r2SCAN predicts that Cu$_5$Sb (Cmmm, #65) has an electronic density of states N(E$_F$) with SO coupling of 0.29 per eV per atom.
r2SCAN+U predicts that LiNa$_3$Np$_2$O$_6$ (C2/m, #12) has an energy above the hull (EAH) of 38 meV per atom and a calculated density of 6.51 g cm⁻³.